Simulation summary

A Cl atom (in Cl4W; bonded to W; Cl-W 2.25 Å; one of 2 alike) of the adsorbed product of the step O-H* + WCl5 → O-WCl4* + HCl on silanol-terminated SiO₂ (α-cristobalite, (101) face) with 4.9 single ≡Si–OH sites per nm² (at a coverage of 0.61/nm²) was studied in HSE06 ΔSCF on r²SCAN+rVV10 geometries (remark: its lab check passed, but had no case like this; the product may have lower forms; less sure, as electrons probably drifted into a level that the hole pulls down), where its Cl 2p3/2 core-level binding energy (CLBE, from the surface's pre-adsorption vacuum level, aligned to one measured peak) equals 205.69 eV.